DFT results

HfCuZn (11$\bar{2}$0) (P$\bar{6}$m2, no. 187), 8.6 Å thick film by r²SCAN+SOC → E$_{surf}$ 1.96 J/m^2
MgHg4SeTe4 (Imm2), neutral Te vacancy (site 3 of 4), 30-atom cell by DFT-HSE06 → calculated maximum gap around the Fermi energy 0.994 eV, calculated energy separation between the highest filled and lowest empty states 0.994 eV
ZnInSn (F$\bar{4}$3m, no. 216) by HISS → calculated electronic band gap 0.00 eV
Ca2BiAs (P4/mmm) by DFT-HSE06 (remark: doubtful: it includes the strain energy of another functional's geometry) → ΔE$_{f}$ -0.90 eV atom⁻¹
K$_{2}$TlGaF$_{6}$ (R$\bar{3}$, no. 148), Se on the F site, 1 in every 18 substituted by TPSSh → calculated maximum gap around the Fermi energy 3.213 eV, calculated energy separation between the highest filled and lowest empty states 1.030 eV, cell spin magnetic moment 1 μB, maximum site-projected spin moment 0.410 μB
La$_{2}$WN$_{4}$ (0 1 0) (Fddd, no. 70), 8.0 Å thick film by DFT-PBEsol → E$_{surf}$ 1.43 J/m^2
Ge$_{4}$Si (C2/m, no. 12) by DFT-r2SCAN → unit-cell parameter a 13.18 Å, cell parameter along the b axis 3.977 Å, unit cell dimension c 9.735 Å
Pd$_{3}$Ni$_{3}$GeSi$_{2}$ (P$\bar{6}$2m, no. 189) by DFT-r2SCAN → atomic volume 12.8 Å^3/atom